When a trivalent carbon defect bonded to three silicon atoms near the interface of SiO2 on the polar faces of 4H-SiC (0.8 Å into the 4H-SiC from interface 2, the C face, (000-1), of 4H-SiC against SiO2, total charge 0, reaction: C• + HF → C-F + H) is calculated with HISS + transition-state theory with a kT/h prefactor (remark: one path at one site in one model; not checked against measurements), the log10 of the ZPE-corrected forward rate constant in s⁻¹ at 125 °C is -20.8, the log10 of the ZPE-corrected forward rate constant in s⁻¹ at 400 °C is -6.8, the log10 kr (s⁻¹, ZPE-corrected, T = 125 °C) is -3.5 and the log10 kr (s⁻¹, ZPE-corrected, T = 400 °C) is 3.5.
We ran r²SCAN on HSE06 geometries on Tc_Si in α-quartz SiO2 (P3221, No. 154) (charge +2, spin 1/2, about C2 symmetry, nucleus: O with 2 Si at 1.58 to 1.63 Å, 4.1 Å from the atom with the most spin, mean of 2 alike) and found that its ¹⁷O quadrupole coupling constant is -5.26 MHz and its net spin within the atom's Voronoi cell is 0.004 electrons.
When MoCl5 adsorbed on a full inhibitor layer of aniline (bound by aniline + OH* → C6H6N* + H2O; 4.2 per nm²) on amorphous HfO2 surface with an OH density of 6.7 nm⁻² (1.19 nm² cell) is calculated with transition-state theory on rev-vdW-DF2//r²SCAN+rVV10 (remark: not checked against measurements; one patch of a glass that a learned potential made; the adsorbed precursor is ionized, so this holds only at about one per cell; with estimated vibrations), the Arrhenius activation energy of molecular desorption at 400 °C is 0.61 eV, the log10 of the molecular desorption rate constant in s⁻¹ at 250 °C is 10.6, the log10 of the molecular desorption rate constant in s⁻¹ at 400 °C is 12.0 and the log10 of the molecular desorption rate constant in s⁻¹ at 550 °C is 12.8.
When CCN adsorbed on Ir(111) is calculated with r²SCAN+rVV10//rev-vdW-DF2 (remark: the same calculation in rev-vdW-DF2 missed its lab check), the formation energy w.r.t. CH4(g) + NH3(g) + H2(g) is 4.03 eV.
When the gas-phase dissociative electron attachment e⁻ + LaMe2(OH) → LaMe(OH)⁻ + CH3 is calculated with B2GP-PLYP-D3(BJ)//ωB97X-D3(BJ) (remark: not checked against measurements), the 0 K thermochemical threshold energy is 1.84 eV.
When Bi-substituted GaAs (F-43m, 1.56% Bi occupancy on the As site, 3.4×10²⁰ cm⁻³) (periodic array of neutral dopants, at the undoped r2SCAN lattice, no spin-orbit coupling) is calculated with TASK on r²SCAN geometries (remark: not checked against measurements), the number of free carriers per dopant atom in the host bands is 0.00.
When the dissociative attachment process e + NiCl2(PH3) → Cl⁻ + NiCl(PH3) in the gas phase is calculated with PBE0-D3(BJ)//ωB97X-D3(BJ) (remark: not checked against measurements), the 0 K thermochemical threshold energy is -0.56 eV.
When the surface reaction AlCl(ads) + H(ads) → Al(ads) + HCl(ads) on Mo(321) is calculated with RPBE//rev-vdW-DF2 (remark: this method puts whole depositions too far uphill), the reaction energy E_rxn, non-interacting separate adsorbates is 2.27 eV.
We ran r²SCAN+rVV10 on a SrTiO3/SrSnO3 superlattice (perovskite structure, (111) orientation) (1 and 1 cation planes in turn, stress-free) (remark: not checked against measurements) and found that its energy with respect to 0.5 SrTiO3 + 0.5 SrSnO3 in their perovskite phases is 37.2 meV per formula unit.
When P on In's site in wurtzite InN (P63mc) (charge +2, no free-carrier scattering, 1e20 defects/cm³, averaged over directions) is calculated with HSE06 (partly with r²SCAN force constants) + T-matrix and Boltzmann transport (remark: the same calculation in r2SCAN missed its lab check on dopants that give free carriers; the defect's scattering is probably a little low), the lattice thermal conductivity at 300 K with defect scattering from force-constant changes only is 68.0 W/mK.
We ran ωB97M-V/SMD//B3LYP-D4 on the aqueous cleavage of the Si-N bond of SiF3-NHSiH3 (a cluster model of silicon nitride) by HF with H3PO4 (3 further explicit waters, etchant at 1 mol/L, its parts already together, associative path) (remark: this method missed its lab check) and found that its Int3 adduct free energy vs. free reactants (25 °C) is -47.7 kJ/mol and its ΔG(separated reactants → product complex) at 25 °C is -54.2 kJ/mol.
We ran transition-state theory on r²SCAN on r²SCAN+rVV10 geometries on one CH4 molecule in organosilicate glass (SiCOH) with one methyl group to three Si (modelled as Si30C10O55H30) (remark: not checked against measurements; the glass is a bond-switching model; uncertain by an order of magnitude or more; a real film may be far more permeable; in some cells a lower path may be missing) and found that its log₁₀[P/(mol m⁻¹ s⁻¹ Pa⁻¹)] for the dilute gas at 25 °C, 5-cell median is -29.2, its log₁₀[P/(mol m⁻¹ s⁻¹ Pa⁻¹)] for the dilute gas at 200 °C, 5-cell median is -23.8 and its log₁₀[P/(mol m⁻¹ s⁻¹ Pa⁻¹)] for the dilute gas at 400 °C, 5-cell median is -20.9.
We ran B2GP-PLYP-D3(BJ)//ωB97X-D3(BJ) on the SnH(CF3) + H⁺ + 2e⁻ channel in the electron ionization of gas-phase SnH2(CF3) (remark: not checked against measurements) and found that its 0 K thermochemical threshold energy is 15.35 eV.
When I2* ⟶ 2 I* on NbSi2(10-12) with Si termination is calculated with optB88-vdW//rev-vdW-DF2 (remark: the same calculation in rev-vdW-DF2 missed its lab check; the saddle is mainly another motion than the bond's breaking), the reaction barrier measured from the adsorbed reactant is 0.02 eV and the apparent activation energy relative to the gas-phase reactant is -0.74 eV.
We ran PBE0-D3(BJ) on the gas-phase reaction InH2(SiH3) → InH(SiH3) + H and found that its R(In-H_LG) in the reactant, LG = leaving group is 1.731 Å, its cumulative Wiberg-Mayer bond order of the leaving ligand to the remaining fragment is 0.93, its reciprocal of the compliance constant of the bond that breaks is 184 N/m, its q_Bader(leaving ligand) in the reactant is -0.37 e and its vertical bond dissociation energy, electronic energy only is 295 kJ/mol.
When an O dangling bond (backed by one Si) with added H near the interface of SiO2 on Si(111) (4.2 Å into the amorphous SiO2 from interface 1) is calculated with r²SCAN (remark: one site in one model; the defect moves or rebonds away from this site; a lower structure may be missing; the same calculation in HSE06 missed its lab check), the passivation reaction energy referenced to molecular H2 (EF at Si mid-gap, negative = exothermic) is -0.72 eV.
When the reaction Hf(NMe2)4 → Hf(NMe2)3* + NMe2* (Hf(NMe2)4 = tetrakis(dimethylamido)hafnium) on clean Pt(111) (1.07 nm² cell) is calculated with r²SCAN+rVV10 (remark: crowded by its periodic images; its electronic state is in doubt), the Hf–N separation at the saddle point for the bond that breaks is 3.07 Å and the lower bound on the imaginary frequency of the transition state is 30 cm^-1.
We ran GGA-PBEsol on Y,Ge-codoped polar orthorhombic (Pca2_1) Hf0.5Zr0.5O2 with Y on 6.25% and Ge on 3.12% of the cation sites and compensating vacancies on 1.56% of the O sites (stress-free, one quasi-random Zr15Hf14Y2GeO63 cell, uniform polarization reversal with oxygen crossing the cation planes, through Pbcm) (remark: the same calculation in r2SCAN+rVV10 missed its lab check; real films switch at far lower fields) and found that its forward intrinsic coercive field (maximum-slope estimate from the switching path) is 18.8 MV/cm and its intrinsic coercive field from the maximum slope of the switching path, backward is 17.9 MV/cm.
We ran LAK on r²SCAN geometries on a Zn atom (bonded to 4 O at 1.91 to 2.14 Å) in a-In–Ga–Zn–O with cation ratio In:Ga:Zn = 1:3:2 (defect-free, quenched sample 5) (remark: such values missed their lab check; a learned potential made the glass) and found that its ⁶⁷Zn C_Q is 30.6 MHz.
When the reaction Si-H* + HfCl4 → Si-HfCl3* + HCl (ligand exchange on a hydrogen-ended surface) on 4H-SiC(0001), with one H on each top Si atom (0.98 nm² cell) is calculated with r²SCAN+rVV10 (remark: on the hexagonally stacked one of this polytype's two terraces), the length of the newly formed Hf-Si bond in the product is 2.89 Å.
When a P4mm BaTiO3(001) slab between two RuO2-terminated SrRuO3(001) electrodes held at the same potential (17 cation planes thick, ending in BaO, at -3% biaxial strain, cubic perovskite SrRuO3 strained to fit the film, abrupt single-domain model) is calculated with spin-polarized r²SCAN+rVV10 on geometries relaxed without spin (remark: the same calculation in HSE06 missed its lab check; sensitive to the k-mesh; sensitive to spin; carriers spilled into the film in r2SCAN+rVV10, so barriers and fields reflect a pinned band edge, not the interface), the φBn at the interface where P points from the electrode into the film is 1.19 eV, the conduction-band offset from the electrode Fermi level (P toward the interface) is -0.01 eV, the depth of the valence-band maximum below the electrode Fermi level (P away from the interface) is 1.10 eV and the hole Schottky barrier height with polarization pointing toward the interface is 2.30 eV.
We ran ωB97X-D3(BJ) on the reaction SiCl4(g) + SiH4(g) → SiH3SiCl3(g) + HCl(g) and found that its Si–Cl interatomic distance for the bond that reacts in the first reactant is 2.02 Å, its MBO(Si–Cl) for the reacting bond in the first reactant is 1.25, its q_Hirshfeld(Si) in the first reactant is 0.34 e, its d(H–Si) of the reacting bond in the second reactant is 1.48 Å and its H–Si Mayer bond order in the second reactant (reacting bond) is 0.96.
When a C atom (in C5H8O2; bonded to 3 H and C; one of 2 alike) of reacted acetylacetone (enol) (inserted into a surface Si-Si bond) on dimerized Si(100) (2×1) fully covered by OH/H pairs, one per dimer, with the OH groups in line along one side of the row (coverage 0.85 per nm²) is calculated with r²SCAN ΔSCF on r²SCAN+rVV10 geometries (remark: other products may be lower), the C 1s core-level binding energy (CLBE, from the surface's pre-adsorption vacuum level, aligned to one measured peak) is 289.02 eV.
We ran r²SCAN-D4/SMD//B3LYP-D4 on the solution-phase reaction SiCl4 + H2O → HCl + SiCl3(OH) (solvent: water) (undissociated molecules at 1 mol/L in pure water, no explicit solvent) (remark: checked against only a few measurements) and found that its ΔG_rxn at 25 °C is -27.1 kJ/mol.
We ran transition-state theory on r²SCAN+rVV10 on RuO4 adsorbed on a full inhibitor layer of ethanethiol (bound by EtSH → C2H5S* + ½ H2; 6.1 per nm²) on clean Cu(111) (1.48 nm² cell) (remark: not checked against measurements; each molecule is taken to wait as the bound ion; the adsorbed precursor is ionized, so this holds only at about one per cell; with estimated vibrations) and found that its Arrhenius activation energy of molecular desorption at 250 °C is 0.95 eV, its log₁₀ of the Arrhenius prefactor for desorption of the intact molecule, in s⁻¹, at 250 °C is 15.4, its log10 of the molecular desorption rate constant in s⁻¹ at 150 °C is 4.0, its log10 of the molecular desorption rate constant in s⁻¹ at 250 °C is 6.2 and its log10 of the molecular desorption rate constant in s⁻¹ at 350 °C is 7.7.
We ran r²SCAN-D4//ωB97X-D3(BJ) on the gas-phase dissociation Mo(CO)2 → Mo(CO) + CO (remark: not checked against measurements; a ground state's spin is unsure) and found that its bond cleavage energy at 0 K is 2.01 eV.
When V_Sr in tetragonal SrTiO3 (charge -1, spin 1/2, about C1 symmetry, nucleus: O with 2 Ti at 1.88 to 2.07 Å and 2 Sr at 2.65 to 2.71 Å, 2.74 Å from the atom with the most spin, mean of 2 alike) is calculated with DD-PBE0 on HSE06 geometries (remark: this charge is never the stable one; some of the distortion may be the host's own), the Fermi contact hyperfine coupling a_iso of ¹⁷O is -3.58 MHz, the axial component of the ¹⁷O hyperfine tensor, (A∥ − A_iso)/2 is -5.61 MHz and the net spin within the atom's Voronoi cell is 0.032 electrons.
We ran r²SCAN ΔSCF on r²SCAN+rVV10 geometries on an O atom (bonded to H and C, and to Ti of the surface) of intact adsorbed MeOH on bare TiSi2 (001) substrate (C54 phase) (coverage 0.64 per nm²) (remark: not checked against measurements; the thin slab distorts; the surface is metastable, as it has a lower form) and found that its core-level O 1s binding-energy shift (relative to O bonded to H and C in gaseous MeOH, after adding the adsorbate-free surface's work function) is -0.99 eV, its initial-state part of the O 1s shift (relative to O bonded to H and C in gaseous MeOH, after adding the adsorbate-free surface's work function) is 2.15 eV and its final-state (screening) part of the O 1s shift (relative to O bonded to H and C in gaseous MeOH, after adding the adsorbate-free surface's work function) is -3.14 eV.
When the reaction Pt(cyclo[CCHCHCHCH])(CH3)3* → Pt(CH3)3* + cyclo[CCHCHCHCH]* on Si-terminated PtSi(011) (axes b < a < c) is calculated with harmonic transition-state theory on RPBE//rev-vdW-DF2, the lg(k_fwd/s⁻¹) at 200 °C is 6.0, the lg(k_fwd/s⁻¹) at 300 °C is 7.4, the lg(k_fwd/s⁻¹) at 400 °C is 8.3 and the log10(k_rev/s⁻¹) at 300 °C, per site at unit coverages is -1.6.
When an H atom (neighbours Zn at 1.72 Å (which has 3 O), Zn at 1.76 Å (4 O); nearest O at 2.41 and 2.44 Å) at interstitial H (charge 0; as H on metal; nearest metals Zn at 1.7 Å, Zn at 1.8 Å, Ga at 3.1 Å, Ga at 3.2 Å and Zn at 3.7 Å) in a-In–Ga–Zn–O with cation ratio In:Ga:Zn = 1:1:4 is calculated with HSE06 on r²SCAN geometries (remark: a learned potential made the glass; the structure isn't a minimum in HSE06; this form is never the stable one in HSE06), the ¹H a_iso is 740 MHz, the principal ¹H hyperfine coupling constant of least magnitude is 737 MHz, the second-strongest principal hyperfine coupling to the hydrogen-1 nucleus is 739 MHz and the principal ¹H hyperfine coupling constant of greatest magnitude is 743 MHz.
We ran r²SCAN with a full core hole on an O atom (neighbours Zn at 1.89 Å (which has 4 O), Zn at 1.96 Å (4 O), In at 2.05 Å (6 O)) in a-In–Ga–Zn–O with cation ratio In:Ga:Zn = 1:3:6 (defect-free, quenched sample 4, 1 eV broadening, energy scale calibrated to ZnO's measured peak) (remark: such values missed their lab check; a learned potential made the glass) and found that its O K-edge onset energy (σ = 0.25 Mb) is 531.46 eV, its O K-edge XAS centroid (528–548 eV) is 538.15 eV, its O K-edge XAS peak position (1st of 3 peaks) is 533.1 eV, its O K-edge XAS peak position (peak 2 of 3) is 537.5 eV and its O K-edge absorption peak energy (3rd of 3 peaks) is 542.1 eV.
We ran HSE06 on r²SCAN geometries on an O atom (bonded to 1 In, 1 Ga and 1 Zn at 1.93 to 2.07 Å) in non-crystalline InGaZnO4 (defect-free, quenched sample 5) (remark: such values missed their lab check; a learned potential made the glass; the sign means little, as η is near 1) and found that its C_Q(¹⁷O) is 3.30 MHz.